Computed values

Crystal; Symmetry; Method; Result
PtCuAgAu; P4mm; r2SCAN meta-GGA; "interband ε2 (3 eV) 8.9; interband ε2 (5 eV) 4.8"
Cu2CoGa; F-43m; r2SCAN meta-GGA; "interband ε2 (0.5 eV) 34; interband ε2 (0.75 eV) 24; interband ε2 (1 eV) 30; interband ε2 (1.25 eV) 34; interband ε2 (1.5 eV) 32; interband ε2 (2 eV) 19"